Computed values

Stillinger-Weber (force field) predicts that Cd3STe2 (I-4m2) (+2% biaxial strain in the (100) plane) has a strain energy per atom of 6.629 meV atom⁻¹ and a mean in-plane stress σ$_∥$ (positive = tensile) of 1.694 GPa.
MS2 predicts that MnGa2O4 (Fd-3m) (remark: doubtful) has a harmonic average of the effective mass of holes over crystal directions of 3.541 m_e.
GGA-PBEsol gives NbMnIrNi (Pmm2) (+0.5% uniaxial strain along [100]) a mean density of states in a window of roughly ±0.4 eV centred on E$_F$ of 0.954 states/eV per atom, a highest spin moment of any atom of 2.697 μ_B, a strain energy per atom of 0.208 meV atom⁻¹ and a tension-positive uniaxial stress of 1.299 GPa.
HSE06@PBE gives ZnPb$_3$O$_4$ (P4mm) (-0.5% uniaxial strain along [100]) a calculated minimum direct energy gap of 2.785 eV.
PET-MAD-S 1.6+D3(BJ) (machine-learned potential) gives Ag$_6$Cr$_2$O$_8$BrCl (P4mm) (-1% uniaxial strain along [100]) a strain energy per atom of 0.269 meV atom⁻¹ and a tension-positive uniaxial stress of -0.538 GPa.
PET-MAD-S 1.6 (machine-learned potential) predicts that BeCd$_4$Zn$_3$Te$_8$ (Pm) (+1% biaxial strain in the (100) plane) has a volume of 31 A^3/atom.
GGA-PBE predicts that Zr4MoNi (F-43m) has a lattice constant a of 12.41 Å.
r²SCAN predicts that a two-dimensional crystal of Sn$_2$ZrPtS$_4$Se$_4$ (+1.5% uniaxial strain in its plane, at right angles to a shortest lattice vector) has an EA of 5.4 eV.
GGA-PBE gives ordered Sn$_{0.5}$Si$_{0.5}$C (P$\bar{4}$m2) (+0.8% biaxial strain in the (001) plane) (remark: without LO-TO splitting) a top zone-centre optical mode of 678 cm-1.
GGA-PBE gives Sr3Bi2O8 (R-3m) (remark: doubtful: it includes the strain energy of another functional's geometry) a formation energy from the elements of -1.7 eV/atom.
GGA-PBEsol gives In2Al3As4Sb (R3m) a formation energy from the elements of -0.3 eV/atom.
GGA-PBEsol predicts that Sr$_2$HfTiO$_6$ (I4/m) (+3.6% biaxial strain in the (001) plane, other dimensions held) (remark: doubtful) has a harmonic average of the effective mass of holes over crystal directions of 1.642 m_e and a strain energy per atom of 34.87 meV atom⁻¹.
r²SCAN gives Ta2TiAl9 (Fmmm) a mean density of states in a window of roughly ±0.4 eV centred on E$_F$ of 0.252 states/eV per atom.
MACE-MPA-0 (machine-learned potential) gives CuZnO2 (Cm) a B$_0$ of 120 GPa.
PET-OMat-S (machine-learned potential) predicts that Ag$_{12}$Sn$_3$Sb (Pmm2) (+1% uniaxial strain along [100]) has a volume of 20 A^3/atom.
GGA-PBE predicts that AlIn2Ga3N6 (Cm) (+1% uniaxial strain along [100]) has a distance from gallium to the furthest atom in its first coordination sphere of 2.046 Å and a mean lateral strain ε$_{lat}$ of -0.253 %.
vdW-DF-cx gives TaMoSe$_4$ (P$\bar{6}$m2) a mean density of states in a window of roughly ±0.2 eV centred on E$_F$ of 0.438 states/eV per atom.
r2SCAN+D3(BJ) gives Cd2ZnCl6 (P-3m1) (+4.5% uniaxial strain along [11-20], other dimensions held) (remark: doubtful) a harmonic average of the effective mass of holes over crystal directions of 1.863 m_e.
GGA-PBEsol predicts that a two-dimensional crystal of GeSSe (on the lattice of SnSSe) (remark: doubtful) has a VBM depth below vacuum of 6.7 eV.
GGA-PBEsol gives LuMnCo (Imma) (remark: not the ground state) a formation energy from the elements of -0.2 eV/atom.
SevenNet-l3i5 (machine-learned potential) gives Ru$_5$Mo (P$\bar{3}$m1) a formation energy from the elements of 0.0 eV/atom.
GGA-PBEsol gives AgCrS$_2$ (R$\bar{3}$m) (on the lattice of AuCrS2) a conduction-band effective mass of 0.58 m_e.
HSEsol predicts that RuMoN2 (P4/mmm) has a calculated E$_g$ of 0.0 eV.
PET-MAD-S 1.6 (machine-learned potential) predicts that RbSrBi (Imm2) has a formation energy from the elements of -0.6 eV/atom.
PET-OMAD-S (machine-learned potential) gives PbCdS$_2$ (R$\bar{3}$m) a G$_{Hill}$ of 25.76 GPa, a Young's modulus (Voigt–Reuss–Hill average) of 68.60 GPa, a second-order elastic constant C$_{11}$ of 98.14 GPa, a second-order elastic constant C$_{12}$ of 51.56 GPa, a second-order elastic constant C$_{13}$ of 52.77 GPa and a second-order elastic constant C$_{33}$ of 100.5 GPa.
LDA gives GeMoCSn (R3m) a volume of 17 A^3/atom.
optB86b-vdW gives MnCo (Pm$\bar{3}$m) a mean density of states in a window of roughly ±0.2 eV centred on E$_F$ of 0.906 states/eV per atom, an average Fermi velocity of 3.185 10⁵ m/s, an electron spin polarization in an energy window around E$_F$ of 80.25 %, a G$_{Hill}$ of 108.1 GPa, a Young's modulus (Voigt–Reuss–Hill average) of 277.0 GPa and a second-order elastic constant C$_{11}$ of 315.5 GPa.
PET-OMat-S (machine-learned potential) predicts that tetrataenite (NiFe) has a second-order elastic constant C$_{44}$ of 121.6 GPa.
As measured, unstrained ZnS (phase not stated) has a hole mass of 0.58 m_e. GGA-PBE gives 24R-ZnS (+1.5% biaxial strain in the (11-20) plane) a harmonic average of the effective mass of holes over crystal directions of 0.419 m_e, a strain energy per atom of 3.352 meV atom⁻¹ and a mean in-plane stress σ$_∥$ (positive = tensile) of 1.892 GPa.
PET-OMAD-S (machine-learned potential) gives CdZnAsCl (R3m) (remark: without LO-TO splitting) a top zone-centre optical mode of 262 cm-1.
GW (G0W0 from PBE) predicts that ZrPtS$_4$ (P2/m) has a calculated minimum direct energy gap of 1.395 eV.
RPBE gives LiCaGaP$_2$ (I$\bar{4}$m2) a formation energy from the elements of -0.7 eV/atom.